Simulation summary

compound  space group  functional  result
magnesium arsenate (Mg₃(AsO₄)₂)  P2₁/c  DFT-r2SCAN  hole band mass in a direction inclined at 5° to [100] 3.8 m_e; hole effective mass at 5 degrees from the direction perpendicular to the ab plane 19 m_e; m_h* along b 42 m_e
Pb₃GeBr₆Cl₂  C2/m  r2SCAN+rVV10  m_h* along b 0.78 m_e; hole effective mass at 19 degrees from the direction perpendicular to the ab plane 0.87 m_e; hole band mass in a direction inclined at 19° to [100] 2.6 m_e